Within r²SCAN+rVV10, Ba2CuO2Br (#166) is found to have a Cu–O nearest-neighbor distance of 1.79 Å, a Ba–O nearest-neighbor distance of 2.57 Å and a Ba–Br nearest-neighbor distance of 3.43 Å. Within r²SCAN+rVV10, Cd2PtBr8 (#12) is found to have a Pt–Br nearest-neighbor distance of 2.49 Å and a Cd–Br nearest-neighbor distance of 2.54 Å. Within DFT-r2SCAN, HfZnAl2 (#123) is found to have a Hf–Al nearest-neighbor distance of 2.84 Å and a Zn–Al nearest-neighbor distance of 2.84 Å. Mg6CuAu5 (#65) was studied in DFT-r2SCAN, where its Mg–Au nearest-neighbor distance equals 2.75 Å and its Mg–Cu nearest-neighbor distance equals 2.78 Å. Within r²SCAN+U, KFe(SO4)2 (#147) is found to have a S–O nearest-neighbor distance of 1.45 Å, a Fe–O nearest-neighbor distance of 2.00 Å and a K–O nearest-neighbor distance of 2.91 Å. MgTiSiO5 (#1) was studied in DFT-r2SCAN, where its Si–O nearest-neighbor distance equals 1.62 Å, its Ti–O nearest-neighbor distance equals 1.82 Å and its Mg–O nearest-neighbor distance equals 1.99 Å. Within r²SCAN+U, RbGaVF6 (P312) is found to have a Ga–F nearest-neighbor distance of 1.90 Å, a V–F nearest-neighbor distance of 2.09 Å and a Rb–F nearest-neighbor distance of 2.80 Å. Li13In3 (#227) was studied in DFT-r2SCAN, where its minimum Li–Li interatomic distance equals 2.74 Å and its Li–In nearest-neighbor distance equals 2.88 Å. CsAgGa2Br8 (#147) was studied in r²SCAN+rVV10, where its Ga–Br nearest-neighbor distance equals 2.34 Å, its Ag–Br nearest-neighbor distance equals 2.85 Å and its Cs–Br nearest-neighbor distance equals 3.88 Å. Within DFT-r2SCAN, LiLaZr2N4 (#63) is found to have a Li–N nearest-neighbor distance of 1.91 Å, a Zr–N nearest-neighbor distance of 2.16 Å and a La–N nearest-neighbor distance of 2.47 Å. Within DFT-r2SCAN, Sr3Mg2In7 (#166) is found to have a Mg–In nearest-neighbor distance of 2.98 Å, a minimum In–In interatomic distance of 3.08 Å, a Sr–In nearest-neighbor distance of 3.60 Å and a Sr–Mg nearest-neighbor distance of 3.65 Å. Within DFT-r2SCAN, Mg3Rh3In (#166) is found to have a Mg–Rh nearest-neighbor distance of 2.68 Å and a Rh–In nearest-neighbor distance of 2.69 Å.